Calculated properties

Crystal & Space group & System & Theory & Remark & Result \\
\hline
Si$_{0.5}$Ge$_{0.5}$(100) 2×1 with a single Cl bonded to each dimer atom & - & etch step (*Si)SiCl3 + Cl2(g) → *SiCl + SiCl4(g) (Cl2 breaking the last Si-Si back bond; once the site has reacted with 2 Cl2), 1.22 nm² cell & rev-vdW-DF2//r²SCAN+rVV10 & not checked against measurements; includes the strain of a crowded layer; one random arrangement of the alloy & reaction energy from the separated reactants to the separated products -4.17 eV \\
a single Ta adatom on Ru(0001), with a full layer of H in fcc hollows & - & - & r²SCAN+rVV10 & this method missed its lab check on metal adatoms; one such structure, met by chance & adsorption energy from the free atom, once it has entered or rearranged the surface -6.652 eV \\
a-In–Ga–Zn–O with cation ratio In:Ga:Zn = 10:1:1 & - & O atom (neighbours In at 2.19 Å (which has 6 O), In at 2.20 Å (5 O), In at 2.25 Å (6 O)), defect-free, quenched sample 4, 1 eV broadening, energy scale calibrated to ZnO's measured peak & r²SCAN with a full core hole & not checked against measurements; a learned potential made the glass & O K-edge absorption cross section at the 1st of 2 peaks 1.34 Mb; O K-edge XANES peak height (absolute cross section, 2nd of 2 peaks) 0.62 Mb \\
β-Si3N4(0001) with 6.0 Si-H and 6.0 NH per nm² & - & recoil ejection of NH from the surface, kick along the outward normal to the group NH as a whole, which has 2 N-Si bonds to the surface and whose N lies 1.22 Å below the highest atom, 1.50 nm² cell at 0 K & r2SCAN & on a coarse k-mesh that may miss the band edges & calculated slab band gap before the recoil 4.60 eV \\
Al_Zn at the 180° (10$\bar{1}$0) domain wall in wurtzite ZnO & - & the zigzag inversion boundary IDB*, charge +1, one defect per 101 Å² of wall, wall moving held flat & HSE06 on r²SCAN+rVV10 geometries & not checked against measurements; uncorrected for its images' field, which can attract the wall & activation energy for the domain wall to step through the defect (easier direction) 1.445 eV; domain-wall step barrier through the defect, harder direction 1.590 eV; largest overall uphill energy for the domain wall to get past the defect, easier of the two directions 1.592 eV; overall migration barrier of the domain wall past the defect in the harder direction 1.596 eV \\
PtCl(CO)$_2$* → PtCl(CO)* + CO* on Si-terminated PtSi(011) (b < a < c) & - & - & optB88-vdW//rev-vdW-DF2 & this method puts whole depositions too far uphill; a bond is so stretched that an adsorbate may be little more than its pieces & energy change of the surface reaction, each species adsorbed on its own -0.34 eV \\
loss of one Cl atom from adsorbed SiCl$_3$I to the surface, forming SiCl$_2$I* and Cl*, on Si-terminated TiSi$_2$ (C54) (111) & - & - & harmonic transition-state theory on RPBE//rev-vdW-DF2 & the reactant is unbound in this method, so this means little & log10 k$_{fwd}$ (s⁻¹) at 200 °C 4.1; log10 k$_{fwd}$ (s⁻¹) at 300 °C 5.5; log10 k$_{fwd}$ (s⁻¹) at 400 °C 6.6 \\
adsorbed Al(C5H7O2)(CH$_3$) on the mixed Al–Ni-terminated (110) facet of NiAl & - & acac: acetylacetonate & r²SCAN+rVV10//rev-vdW-DF2 & the same calculation in rev-vdW-DF2 missed its lab check & ΔE$_{form}$ (ref. Al(s), CH$_4$(g), H$_2$O(g), H$_2$(g)) 3.36 eV \\
monoclinic ZrO2 & P21/c & interstitial H next to interstitial H, charge -1, spin 1/2, about C1 symmetry, nucleus: Zr with 7 O at 2.08 to 2.26 Å, 3.24 Å from the atom with the most spin & r²SCAN on HSE06 geometries & not checked against measurements; this charge is never the stable one & quadrupolar coupling constant of ⁹¹Zr -13.7 MHz \\
OH-covered SiO$_2$ (0001) surface (α-quartz model) with 9.7 silanediol-type hydroxyls per nm², counted as OH & - & etch step (*O)2SiF2 + HF(g) → (*O)SiF3 + *OH (HF breaking the Si-O back bond), 1.44 nm² cell & r²SCAN+rVV10 & not checked against measurements & adsorption energy of the unreacted molecule (negative = exothermic) -0.70 eV; ΔE from the separated reactants to the product -0.19 eV; energy change of reaction from isolated reactants to product, best site found -0.45 eV \\
Ruddlesden-Popper Ba4Sn3O10 & - & stress-free, space group I4/mmm, the ideal Ruddlesden-Popper cell's axes a ≤ b & PBEsol & the same calculation in PBEsol on the r2SCAN+rVV10 structure missed its lab check & clamped-ion permittivity ε$_∞$,a 4.67; ε^∞_bb 4.67; optical permittivity ε$_∞$ along c 4.71 \\
monoclinic P21/c ZrO$_2$ doped with 6.25% Ge on the cation sites & - & stress-free, one quasi-random Zr30Ge2O64 cell & r2SCAN & - & ε$_r$^S (static, mean) 20.3; smallest principal static relative permittivity, strain-clamped 17.4; intermediate principal low-frequency dielectric constant at constant strain, ionic plus electronic 20.8; largest principal static dielectric constant at fixed strain 22.7 \\
abstraction Zn(C$_2$H$_5$)$_2$(g) + H(g) → Zn(CH$_3$CH)(C$_2$H$_5$)(g) + H$_2$(g) & - & - & transition-state theory with Eckart tunneling on CCSD(T)//ωB97X-D3(BJ) & this method's rates of abstraction were about tenfold off measurements; its basis overbinds saddles with such heavy atoms, so the barrier is probably too low & log10 of the high-pressure-limit rate constant (cm³ molecule⁻¹ s⁻¹) at 100 °C -13.5; log10 of the high-pressure-limit rate constant (cm³ molecule⁻¹ s⁻¹) at 200 °C -12.9; log10 of the high-pressure-limit rate constant (cm³ molecule⁻¹ s⁻¹) at 300 °C -12.5; log10 of the high-pressure-limit rate constant (cm³ molecule⁻¹ s⁻¹) at 400 °C -12.1 \\
pair of neutral C and Lu atoms in vacuum & - & lowest electronic state found & scalar-relativistic r²SCAN & - & highest occupied orbital eigenvalue ε$_H$ at 0.5 Å -2.66 eV; highest occupied orbital eigenvalue ε$_H$ at 0.6 Å -1.97 eV; highest occupied orbital eigenvalue ε$_H$ at 0.7 Å -3.01 eV; highest occupied orbital eigenvalue ε$_H$ at 0.8 Å -3.15 eV; highest occupied orbital eigenvalue ε$_H$ at 0.9 Å -3.31 eV; highest occupied orbital eigenvalue ε$_H$ at 1 Å -3.49 eV \\
gas-phase dissociative electron attachment e⁻ + AlCl(OiPr) → AlCl + OiPr⁻ & - & - & CCSD(T)//ωB97X-D3(BJ) & not checked against measurements & thermodynamic threshold (T = 0 K) 1.09 eV \\
homogeneous gas reaction NbF$_5$ + SiCl$_2$ → Nb(SiCl$_2$F)F$_4$ (bond insertion) & - & - & ωB97X-D3(BJ) & - & distance between the Nb and F atoms of the reacting bond in the first reactant 1.87 angstrom; Mayer bond order of the first reactant's reacting niobium–fluorine bond 0.93; q(Nb) (Hirshfeld, reactant 1) 1.16 e \\
dimerized Si(100)-(2×1) with one terminal Si-F bond per dimer atom & - & etch step (*Si)2SiF2 + HCl(g) → (*Si)SiClF2 + *SiH (HCl breaking the Si-Si back bond; once the site has reacted with 1 F2), 1.18 nm² cell & r²SCAN+rVV10 & - & newly formed Si–Cl bond distance in the product state 2.00 angstrom; newly formed Si–H bond distance in the product state 1.49 angstrom \\
Mo(cyclo[CCHCHCHCH]) adsorbed on Mo(111) & - & - & rev-vdW-DF2 & this method missed its lab check & formation energy w.r.t. Mo(s) + CH$_4$(g) + H$_2$(g) 4.13 eV \\
amorphous Al$_2$O$_3$ bearing 7.2 fluorine atoms per square nanometer & - & HfCl4 adsorbed, 1.11 nm² cell, gas at 10 Pa & transition-state theory on rev-vdW-DF2//r²SCAN+rVV10 & not checked against measurements; includes a rearrangement of the surface; one patch of a glass that a learned potential made; the slab has a lower form & log₁₀ of the equilibrium fractional surface coverage of the undissociated molecule at 250 °C, reactions excluded -3.9 \\
gas-phase reaction Ti(nPr)(NMe2)3 → TiH(NMe2)3 + propene & - & - & transition-state theory on CCSD(T)//PBE0-D3(BJ) & not checked against measurements & log10[k∞(200 °C)/s⁻¹] -3.2; log10[k∞(300 °C)/s⁻¹] -0.4; log10[k∞(400 °C)/s⁻¹] 1.6 \\
monoclinic HfO$_2$ & - & H$_{i}$ defect, net spin 1 μB at charge 0 and 0 μB at charge -1 & DD-r²SCAN & one charge is never the lowest (negative U); the host also self-traps holes; such values missed their lab check & vertical emission energy for radiative hole capture at charge state -1 1.43 eV; vertical hole photoionization energy of the defect in charge state 0 5.27 eV \\
low-density amorphous InGaZnO$_4$ (4.75 g/cm³) & - & O atom (bonded to 1 In and 2 Zn; 3.60 Å from the defect) at an O vacancy holding one H (charge +1; as H on metal; the missing O was bonded to 2 In and 1 Ga; nearest metals Ga at 1.7 Å, In at 2.1 Å, Zn at 3.3 Å, In at 3.4 Å and In at 3.6 Å) & LAK on r²SCAN geometries & such values missed their lab check; a learned potential made the glass; includes a lasting rearrangement of the glass & ¹⁷O NMR quadrupolar coupling parameter C_Q 3.54 MHz \\
aqueous conversion of [Hf(C2H3O2)(OH)5]²⁻ (distorted pentagonal bipyramidal, singlet, ligand bound by 2 carboxyl O) to [Hf(C2H3O2)(OH)5]²⁻ (octahedral, singlet, ligand bound by 1 carboxyl O) & - & ligand, in any protonation state: acetate & ωB97M-V/SMD//B3LYP-D4 with no outer waters & not checked against measurements & standard Gibbs free energy change at 25 °C -2.3 kJ mol⁻¹ \\
an adlayer of NO on Al/Ir-terminated IrAl(110) & - & 1.02 nm² cell & r²SCAN+rVV10//rev-vdW-DF2 & not checked against measurements; lies above a mixture of thinner and denser layers in rev-vdW-DF2; may be too high, as it was run without spin & average binding energy per adsorbate at 8.8 per nm², with negative meaning bound -1.62 eV \\